Simulation summary

At the scalar-relativistic r2SCAN level, the gallium–platinum neutral-atom pair in isolation (lowest-energy electronic solution found, head-on encounter, energy as E_CM) (remark: not checked against measurements) shows a distance of closest approach (at 300 eV) of 0.898 Å, a distance of closest approach (at 1000 eV) of 0.668 Å and a distance of closest approach (at 3000 eV) of 0.4944 Å.

According to RPBE on r2SCAN geometries, Rh on Ru's site in amorphous Ru50Ta50 (mean over sites) (remark: the same calculation in r2SCAN missed its lab check; a learned potential made the glass; only 2 sites gave a value; sites were chosen for an easy hop of the host's atom) has an activation energy of the vacancy hop relative to Ru's own (barrier difference less binding) of -0.09 eV.

According to RPBE-D3//r2SCAN+rVV10, HfCl4 adsorbed on the clean α-MoO3(010) surface (intact molecule, surface coverage 0.77 nm^-2) (remark: not checked against measurements) has an adsorption energy (negative if bound) of -0.40 eV.

At the rev-vdW-DF2 level, Ti(CH3NCH2)(N(CH3)2)3 adsorbed on Al-terminated Al3Ti(110) (remark: this method missed its lab check) shows a formation energy (against Ti(s), CH4(g), NH3(g) and H2(g)) of 4.54 eV.

At the CCSD(T)//ωB97X-D3(BJ) level, the gas-phase protolysis WO2Cl2 + N2H4 → WO2(NH2NH)Cl + HCl (remark: the same calculation in ωB97M-V missed its lab check on activation energies; its basis overbinds saddles with such heavy atoms, so the barrier is probably too low) shows an activation enthalpy at 298 K (from separated reactants, singlet path) of 7.8 kJ/mol.

According to ωB97M-V//ωB97X-D3(BJ), gaseous NEt (name: ethylnitrene) has a change in the cation's energy on relaxing from the neutral's geometry (the cation is rearranged) of -3.61 eV and a change in the anion's energy on relaxing from the neutral's geometry of -0.08 eV.

According to HISS, C on O's site in α-quartz SiO2 (P3221) (net spin 2 μB at charge 0 and 1 μB at charge -1) (remark: such values missed their lab check) has a vertical emission energy if radiative (electron capture at charge 0) of 1.67 eV, a vertical photoionization energy (electron release from charge -1) of 4.35 eV, a vertical emission energy if radiative (hole capture at charge -1) of 4.63 eV and a vertical photoionization energy (hole release from charge 0) of 7.31 eV.

According to PBE0-D3(BJ)//ωB97X-D3(BJ), the gas-phase dissociation MoO2(OH)2 → MoO(OH)2 + O (remark: not checked against measurements; a ground state's spin is unsure) has a bond dissociation energy at 0 K of 6.36 eV.

At the PBEsol ΔSCF on r2SCAN+rVV10 geometries level, a C atom (in C9H10O3Ru; bonded to 2 H and C, and to 3 Ru of the surface) of reacted tricarbonyl(2,3-dimethylbutadiene)ruthenium (split into C8H10O2Ru (on Ru) and CO (on Ru)) on adsorbate-free Ru (0001) facet (coverage 0.99 × 10¹⁴ cm⁻²) (remark: not checked against measurements; other products may be lower) shows a core-level C 1s binding-energy shift (relative to C bonded to 2 H, C and Ru in gaseous Ru(dmbd)(CO)3, after adding the adsorbate-free surface's work function) of -0.01 eV.

According to r2SCAN+rVV10 with HSE06 band edges, a B interstitial defect (B_i) in 2H-molybdenum diselenide (P63/mmc, hexagonal) (at the chemical-potential limit giving the lowest formation energy, Δμ(B) = -0.07 eV (elemental reference)) (remark: a lower state may be missing; not checked against measurements) has a formation energy with Fermi level at valence band top (charge +3) of 2.85 eV, a formation energy with Fermi level at valence band top (charge +2) of 2.90 eV, a formation energy with Fermi level at valence band top (charge +1) of 2.34 eV, a formation energy with Fermi level at valence band top (charge 0) of 2.88 eV, a formation energy with Fermi level at valence band top (charge -1) of 3.65 eV and a formation energy with Fermi level in mid gap of 2.88 eV.

According to PBE0-D3(BJ)//ωB97X-D3(BJ), the gas-phase dissociative electron attachment e⁻ + Sn(SiCl3)Cl3 → Sn(SiCl3)Cl2⁻ + Cl (remark: not checked against measurements) has a thermochemical threshold energy at 0 K of -0.22 eV.

At the HSE06 on r2SCAN geometries level, an O atom (neighbours Zn at 2.09 Å (which has 4 O), In at 2.28 Å (6 O), In at 2.30 Å (6 O), In at 2.40 Å (5 O), In at 2.46 Å (5 O); H at 2.10 Å; 2.1 Å from the defect) with the most spin in its sphere at interstitial H (charge 0; as H on metal; nearest metals Zn at 1.8 Å, In at 2.2 Å, In at 3.0 Å, Zn at 3.1 Å and Zn at 3.3 Å) in amorphous InGaZnO4 with a low mass density of 5.53 g cm⁻³ (remark: a learned potential made the glass; the structure isn't a minimum in HSE06; this form is never the stable one in HSE06) shows an isotropic ¹⁷O hyperfine coupling of -70.0 MHz, a principal ¹⁷O hyperfine value (smallest in size) of -19.0 MHz, a principal ¹⁷O hyperfine value (middle in size) of -19.0 MHz and a principal ¹⁷O hyperfine value (largest in size) of -172 MHz.

According to r2SCAN-D4//PBE0-D3(BJ), the gas-phase reaction MoI3 + NH3 → MoI2(NH2) + HI (remark: not checked against measurements; the barrier from the reactants' complex may be much higher) has an activation enthalpy at 298 K (one step, from separated reactants) of 61.8 kJ/mol.

According to r2SCAN-D4//ωB97X-D3(BJ), gaseous MoBr3⁺ (triplet, cation of: molybdenum tribromide) (remark: the singlet is spin-contaminated, so the true gap may differ much) has an electronic energy of the singlet relative to the triplet of 0.22 eV.

According to RPBE ΔSCF on r2SCAN+rVV10 geometries, a Cl atom (bonded to Ti of the surface) of reacted TaCl5 (split into Cl4Ta (on Si and Ti) and Cl (on Ti)) on bare, unpassivated (001) surface of the C54 polymorph of TiSi2 (coverage 0.64 × 10¹⁴ cm⁻²) (remark: its lab check passed, but had no case like this; the thin slab distorts; the surface is metastable, as it has a lower form; other products may be lower) has a core-level Cl 2p3/2 binding energy (from the Fermi level, calibrated to one measured line) of 198.09 eV.

According to LDA, TiO2 in the rutile structure with Ga on 2 of the Ti sites and Cl on 2 of the O sites in 8 formula units (clamped single-domain crystal at 0 K, lowest-energy atomic arrangement found, optimized at zero stress, space group Cm, referred to ideal rutile axes a ≤ b) (remark: the same calculation in r2SCAN+rVV10 missed its lab check; the cell is polar, so this may be a frozen ferroelectric's response; undoped rutile TiO2 comes out much too soft) has a mean static permittivity of 35.3, a static permittivity along a of 31.3, a static permittivity along b of 31.3 and a static permittivity along c of 43.2.

At the ωB97M-V//ωB97X-D3(BJ) level, electron-impact cracking of CF3CH=CHF gas to F⁺ + CF3CHCH + 2e⁻ (parent molecule: (E)-1,3,3,3-tetrafluoropropene) shows a thermochemical threshold energy at 0 K of 22.81 eV.

According to HSE06 on r2SCAN+rVV10 geometries, wurtzite GaP, 180° domain wall, (11-20) wall plane ((11-20) armchair IDB, ε_xx = ε_yy = +3% with z ∥ c) (remark: not checked against measurements) has a wall energy of 220.6 mJ/m² and a barrier for the whole wall to move one step of 261.0 mJ/m².

At the r2SCAN level, Er on Sn's site in tetragonal rutile SnO2 shows a Bader charge of the Er atom (defect charge -1) of 2.23 e.

According to r2SCAN, an O atom (bonded to 4 In; 3.25 Å from the defect) at an O vacancy holding two H (charge 0; as two H on metals; the missing O was bonded to 2 In, 1 Ga and 1 Zn; nearest metals Ga at 2.2 Å, Zn at 2.2 Å, In at 2.2 Å, In at 2.3 Å and In at 3.6 Å) in a-In–Ga–Zn–O with cation ratio In:Ga:Zn = 10:1:1 (remark: not checked against measurements; a learned potential made the glass; with the core hole its sign may differ) has an initial-state O 1s binding-energy shift (relative to its element's mean in the defect-free film) of 0.46 eV and an initial-state O 1s binding-energy shift (relative to the same atom without the defect) of 0.02 eV.

According to PBEsol + transition-state theory with r2SCAN vibrations, Cu3Al (Pmmn) (0.2 at.% excess Al, with the a axis shorter than b) (remark: the same calculation in r2SCAN missed its lab check on diffusion in compounds; leaves out a mechanism that could be faster; a lower path may exist) has a Arrhenius activation energy at 300 °C of the net-transport (not tracer) diffusivity of Al (along c) of 1.82 eV, a log10 of the net-transport (not tracer) diffusivity of Al in cm²/s at 100 °C (along c) of -28.9, a log10 of the net-transport (not tracer) diffusivity of Al in cm²/s at 300 °C (along c) of -20.3 and a log10 of the net-transport (not tracer) diffusivity of Al in cm²/s at 400 °C (along c) of -17.9.

At the CCSD(T)//ωB97X-D3(BJ) level, the electron-induced loss of a singly charged fluorine cation from gas-phase GaOF leaving neutral GaO and 2 free electrons (remark: not checked against measurements) shows a thermochemical threshold energy at 0 K of 22.07 eV.

At the transition-state theory on optB88-vdW//r2SCAN+rVV10 level, the reaction O-H* + SiMe2(NMe2)2 → O-SiMe2(NMe2)* + HNMe2 (with further changes of bonds; SiMe2(NMe2)2 = bis(dimethylamino)dimethylsilane) on amorphous WO3 surface bearing 4.1 OH groups per square nanometer, a model of the native oxide on W metal (supercell area 1.46 nm², p_gas = 10 Pa) (remark: r2SCAN+rVV10 missed its lab check on sticking probabilities; a lower path may exist; one patch of a glass that a learned potential made; other bonds change too; the saddle may be that of another motion) shows a log10 of the reverse rate constant in s⁻¹ (250 °C) of 2.6 and a log10 of the reaction probability per collision (250 °C) of 0.0.

At the optB88-vdW//rev-vdW-DF2 level, the reaction NHN* → N2* + H* on Ir(111) (remark: not checked against measurements) shows a reaction energy (each species adsorbed separately) of -1.01 eV.